DFT results

1. amorphous HfO$_2$ surface bearing 6.7 OH groups per nm², reaction Hf(NMe2)4 → HfC8H24N4(H)* (in which the surface's O-H bond parts, with what it took from the surface in brackets; Hf(NMe2)4 = tetrakis(dimethylamido)hafnium) at a full inhibitor layer of pivalic acid (bound by tBuCOOH + OH* → C5H9O2* + H2O; 3.3 per nm²), simulation cell cross-section 1.19 nm²: r²SCAN+rVV10 (remark: an unconfirmed saddle; one patch of a glass that a learned potential made) Bader net atomic charge of the reacting O at the saddle point -1.31 e, Bader net atomic charge of the reacting H at the saddle point 0.56 e, Bader net atomic charge of the reacting N at the saddle point -1.21 e
2. amorphous SiO2 with 4.1 OH per nm², reaction Mo(CO)6 → Mo(CO)5* + CO at a full inhibitor layer of CF3COOH (bound by CF3COOH + OH* → C2O2F3* + H2O; 3.4 per nm²), less one molecule per cell,, 1.45 nm² cell: r²SCAN+rVV10 (remark: one patch of a glass that a learned potential made; the slab has a lower form) Bader net atomic charge of the reacting O at the saddle point -1.68 e, Bader net atomic charge of the reacting Mo at the saddle point 1.42 e, Bader net atomic charge of the reacting C at the saddle point 1.18 e
3. amorphous Al$_2$O$_3$ surface bearing 7.2 OH groups per nm², reaction WF6 → WF5* + F* at a full inhibitor layer of acetic acid (bound by AcOH + OH* → C2H3O2* + H2O; 5.4 per nm²), less one molecule per cell,, simulation cell cross-section 1.11 nm²: r²SCAN+rVV10 (remark: a surface atom is drawn up, over an unknown barrier; one patch of a glass that a learned potential made; the reference layer relaxed to a lower form; the slab has a lower form) Bader net atomic charge of the reacting O at the saddle point -1.14 e, Bader net atomic charge of the reacting Al at the saddle point 2.60 e, Bader net atomic charge of the reacting W at the saddle point 3.43 e, Bader net atomic charge of the reacting F at the saddle point -0.86 e